We ran r²SCAN on La-substituted Si site in an a-SiO2 stack with TiN(001) electrodes on both sides and 1.7 more O per square nanometre (in the a-SiO2 dielectric, 9.8 Å from the terminating plane of the electrode at interface 2, first shell of 4 O, density per area 8.6×10¹³ cm⁻²) (remark: one site in one model; includes another atom's leaving its site) and found that its change in the electrode's Bader electron count caused by the defect is -0.45, its Bader partial charge of La is 2.20 e and its nearest-neighbour distance of the La atom (La–O) is 2.17 angstrom.

When the surface reaction HCHO(ads) → CH2(ads) + O(ads) on the Mo/N-terminated (001) plane of β-Mo2N is calculated with rev-vdW-DF2, the d(C–O) at the transition state for the bond being cleaved is 2.02 angstrom, the absolute value of the transition-state imaginary frequency, frozen slab is 399 cm⁻¹, the net adsorbate charge at the transition state from Bader analysis is -1.16 e and the E_ZPE(TS) − E_ZPE(IS) is -0.04 eV.

When YIrSi3 (space group I4mm, no. 107) (geometry optimized at the r²SCAN level) is calculated with r²SCAN + Boltzmann transport with a constant mean free path (remark: not checked against measurements), the transverse orbital magnetoresistance Δρ/ρ at Bλ = 100 T nm (averaged over three axes) is 0.89 %, the transverse orbital magnetoresistance Δρ/ρ at Bλ = 1000 T nm (averaged over three axes) is 29 %, the longitudinal orbital MR ratio [ρ(B) − ρ(0)]/ρ(0) at Bℓ = 100 T nm, three-axis mean is 0.29 % and the longitudinal orbital MR ratio [ρ(B) − ρ(0)]/ρ(0) at Bℓ = 1000 T nm, three-axis mean is 9.6 %.

When the reaction O-H* + MoO2Br2 → O-MoO2Br* + HBr at a full inhibitor layer of bis(dimethylamino)dimethylsilane (bound by SiMe2(NMe2)2 + H* → SiC4H12N* + C2H7N; 1.8 per nm²) on a-Al2O3 with a surface OH coverage of 7.2 per nm² (slab cell with a surface area of 1.11 nm²) is calculated with r²SCAN+rVV10 (remark: not checked against measurements; one patch of a glass that a learned potential made; the slab has a lower form), the reaction energy between isolated reactants and isolated products is -0.16 eV.

When Ti_i in ferroelectric lithium metatantalate is calculated with DD-RSH-CAM (remark: a lower state may be missing; the guest may have taken a host atom's site; a further charge may be stable; this method missed its lab check), the highest stable charge state is 4 e and the lowest charge state that is stable is 0.00 e.

We ran ωB97X-D3(BJ) on the transition state of the gas-phase reaction H2O + Si(NH2)4 → NH3 + Si(OH)(NH2)3 (singlet path; second reactant: a molecular model of an amino group; surface modeled: silicon nitride) and found that its breaking H–O bond length is 1.28 angstrom, its Mayer bond order (MBO) of the H–O bond being broken is 0.42, its breaking Si–N bond length is 1.87 angstrom, its Mayer bond order (MBO) of the Si–N bond being broken is 0.82, its incipient H–N bond distance is 1.21 angstrom and its H–N Mayer bond order (forming bond) is 0.54.

We ran rev-vdW-DF2 on adsorbed layer of Ta atoms on Si-terminated TaSi2(10-12) (lateral cell area: 1.53 nm²) (remark: not checked against measurements; lies above a mixture of thinner and denser layers in rev-vdW-DF2) and found that its ΔEf per adsorbate at 2.0 nm^-2 vs. Ta(s), mean is 0.78 eV.

When P-3m1 Pt2Al3(01-12) under a thin melt-quenched SiO2 layer (layer of 40 atoms per nm², mean of 2 samples, 151 Å² surface cell) is calculated with r²SCAN (remark: not checked against measurements; a learned potential made the layer), the k∥-conserving fraction of electron reflection is 0.44 and the electron band-switching probability on reflection is 0.60.